HSE06 (partly with r²SCAN force constants) + T-matrix and Boltzmann transport run on 3C-SiC (F-43m), Sr on Si's site, charge +2, 2 unpaired electrons, no free-carrier scattering, 1e20 defects/cm³ (remark: the same calculation in r2SCAN missed its lab check on dopants that give free carriers; the defect's scattering is probably a little low; leaves out scattering by the defect's spin or reorientation; from a small supercell, whose images affect the defect strongly) finished: mean phonon-defect scattering rate at 2 THz (force-constant perturbation only) = 1.4 ns⁻¹, mean phonon-defect scattering rate at 3 THz (force-constant perturbation only) = 12 ns⁻¹, mean phonon-defect scattering rate at 4 THz (force-constant perturbation only) = 140 ns⁻¹, mean phonon-defect scattering rate at 6 THz (force-constant perturbation only) = 210 ns⁻¹, mean phonon-defect scattering rate at 8 THz (force-constant perturbation only) = 150 ns⁻¹, mean phonon-defect scattering rate at 12 THz (force-constant perturbation only) = 96 ns⁻¹